With r²SCAN, we obtain for an O atom (bonded to 1 In, 1 Ga and 2 Zn; 2.51 Å from the defect) at an O vacancy holding two H (charge +2; as one H on metal and a hydroxyl; the missing O was bonded to 2 In and 2 Ga; nearest metals Ga at 1.8 Å, In at 2.0 Å, Ga at 2.4 Å, In at 2.6 Å and In at 3.7 Å) in a-InGaZnO4 (cooling rate 270 K/ps) (remark: not checked against measurements; a learned potential made the glass; without the cell's charged background, about 0.2 eV higher per unit of positive charge; with the core hole its sign may differ) an initial-state contribution to the O 1s binding energy shift from the average over O atoms in the defect-free film of 0.55 eV and an O 1s binding energy shift in the initial-state approximation, relative to the same atom without the defect of 0.77 eV.